Calculated properties

crystal; symmetry; case; functional; result; experiment
normal spinel Mg2O4Ti; Fd-3m, No. 227; -; HSE; calculated bandgap 6.4 eV; -
ilmenite-type MgGeO3; R-3; -; AFQMC on cohesion (with the RPA's size correction); "AFQMC cohesive energy 5.17 eV/atom; relative correlation contribution to the cohesive energy 38 %"; -
Au3Hg; R-3m, No. 166; -; r2SCAN+rVV10; calculated bandgap 0.0 eV; -
CuNiO(SO4); C2/m; -; r2SCAN+U; "mass per unit volume 4.05 g/cm3; energy above the convex hull of competing phases 56 meV atom⁻¹"; -
Ba2Cl3CuKO2; P4/mmm, No. 123; -; r²SCAN; volume per atom 23 Å³ per atom; -
BGaO3; P6322, No. 182; -; r²SCAN; ΔHf -2.3 eV/atom; -
BOsW; C2/m, No. 12; -; r²SCAN; net spin moment 0.0 μ_B/atom; -
NSbYb3; Pm-3m, No. 221; -; r²SCAN; net spin moment 0.0 μ_B/atom; -
AlAuU; Pnma, No. 62; -; r²SCAN; "mass per unit volume 12.01 g/cm3; energy above the convex hull of competing phases 12 meV atom⁻¹; E_coh per atom 4.59 eV/atom; electronic density of states at the Fermi level N(EF) 0.86 per eV per atom"; -
Pr2Cu4As5; I4/mmm; -; r²SCAN; ΔHf -0.7 eV/atom; -
As2Li2Pd; P21/c, No. 14; -; r²SCAN; "mass per unit volume 5.24 g/cm3; energy above the convex hull of competing phases -52 meV atom⁻¹; E_coh per atom 3.26 eV/atom"; -
Li2ZnBO2(BO3); Cmc21; gap: HSE06, wavelength: 589, thickness: 500; an independent-particle absorption spectrum (r2SCAN, shifted to HSE06's gap); "calculated absorption onset relative to the band gap 0.75 eV; polarization anisotropy of the absorption onset 0.66 eV; linear absorption coefficient at a wavelength of 589 nm 0.00 per μm; photovoltaic efficiency limit for an absorber thickness of 500 nm 0.0 %; refractive index at 589 nm 1.66; double refraction for 589 nm light 0.070"; -
CsCuMo2O8; P-3m1, No. 164; -; r²SCAN; volume per atom 18 Å³ per atom; -
Na2CdS2; Pbcn; -; r²SCAN; volume per atom 24 Å³ per atom; -
KLuS2; R-3m, No. 166; -; r²SCAN; "mass per unit volume 4.68 g/cm3; energy above the convex hull of competing phases -185 meV atom⁻¹; E_coh per atom 4.91 eV/atom"; -
GdO9Ta3; P321, No. 150; -; GGA-PBE; volume per atom 14 Å³ per atom; -
ZnFe2Se4; I-4; -; r2SCAN+rVV10; "largest atom-resolved magnetic moment 3.44 μB; volume magnetization μ0M 0.00 T; FM stabilisation energy against the most favourable competing order -466 meV per magnetic atom"; -
CsRbAu2I6; Cm; -; HSEsol; net spin moment 0.0 μ_B/atom; -
AgF5Mn; C2/c, No. 15; -; r2SCAN+U; volume per atom 14 Å³ per atom; -
As2KO8Sb; C2/m, No. 12; -; r²SCAN; "mass per unit volume 4.00 g/cm3; energy above the convex hull of competing phases -9 meV atom⁻¹; E_coh per atom 4.13 eV/atom"; -
O6Pb2WZn; Pmn21, No. 31; -; r2SCAN+rVV10; net spin moment 0.0 μ_B/atom; -
YTh2Fe; Cmcm; -; DFT-LDA; net spin moment 0.0 μ_B/atom; -
YFe6Co7; R-3c; -; r²SCAN; "largest atom-resolved magnetic moment 2.95 μB; volume magnetization μ0M 1.84 T; magnitude of the spin polarization at the Fermi level 60 %; FM stabilisation energy against the most favourable competing order 226 meV per magnetic atom"; -
fluorite-type F2Sr; -; -; r²SCAN; ion-clamped dielectric constant (r²SCAN) 2.17; electronic permittivity 2.07 (fluorite, 80 K)